| Crystal | Symmetry | System | Method | Remark | Result |
|---|---|---|---|---|---|
| initially bare tetragonal SrTiO3(001), SrO-ended, after adsorbing 2.5 HBr per nm² | - | 1.21 nm² cell | rev-vdW-DF2//r²SCAN+rVV10 | - | surface-modification-induced change in vacuum level relative to the electrostatic potential at the slab center 2.93 eV |
| Ga/W(110) (single adatom) | - | - | RPBE | the same calculation in r2SCAN+rVV10 missed its lab check on barriers | minimum activation energy for surface diffusion by hopping 0.402 eV |
| hydrolysis of the Si–N bond in the silicon nitride cluster model Si(NH2)3-NH2 by water in aqueous solution | - | neat H₂O, associative path, 4 added explicit H₂O | DLPNO-CCSD(T)/CBS//B3LYP-D4 plus ωB97M-V/SMD solvation | this method missed its lab check; the change with temperature is unreliable; ωB97M-V's Si-N barriers are far below those from measured etch rates | log10 of the reaction rate per bond in 1/s from the Eyring equation for pure water at 80 °C -1.1; log10 of the reaction rate per bond in 1/s from the Eyring equation for pure water at 160 °C -0.2 |
| bimolecular oxidative-addition reaction between IrCl3(g) and H2O(g) producing IrH(OH)Cl3(g) | - | - | ωB97X-D3(BJ) | - | entropy of reaction at 298 K and 1 bar -149.9 J/(mol K); change in zero-point energy on reaction 3.6 kJ mol⁻¹ |
| 4H-SiC | P63mc | Cl on C's site next to vanadium (V, which isn't a vacancy) on Si's site, 4H polytype, charge +1, spin 3/2, on the quasi-cubic site of C and the quasi-cubic site of Si, about Cs symmetry, nucleus: Si with 4 C at 1.88 to 1.90 Å, 5.62 Å from the atom with the most spin | DD-PBE0 on HSE06 geometries | the isotropic part lacks core polarization | A_iso(²⁹Si) -29.4 MHz; ²⁹Si anisotropic HFCC A_aniso (A∥ = A_iso + 2A_aniso) -0.63 MHz |
| zinc-blende gallium(III) phosphide | F-43m, No. 216 | Rh_{Ga} defect, total spin moment of 2 μB in the 0 charge state and 3 μB in the -1 charge state, with a metastable structure in the 0 charge state | HISS | from an extrapolated curve; such barriers missed their lab check, and real ones can be far lower | classical hole capture barrier at charge -1 from the configuration coordinate diagram 0.70 eV |
| zircon (ZrSiO4) | - | (Al_{Si}–P_{Si}) defect complex, charge +1, spin 1/2, about Cs symmetry, nucleus: Al with 4 O at 1.71 to 1.81 Å, part of the defect, 1.81 Å from the atom with the most spin | r²SCAN on HSE06 geometries | - | Voronoi spin population of the atom -0.008 electrons |
| heavily doped AlP (F-43m) with 1.56% substitution of Al by Cd ([Cd] = 3.8×10²⁰ cm⁻³) | - | non-SOC calculation, ordered array of neutral impurities, host at its undoped r2SCAN lattice constants | TASK on r²SCAN geometries | not checked against measurements; its carriers are neither clearly free nor bound | shift of the conduction band minimum on doping, referenced to the host atomic cores 0.030 eV; band-unfolding weight of the CBM state 99 %; atom-projected weight of Cd at the conduction band edge EC 0.7 % |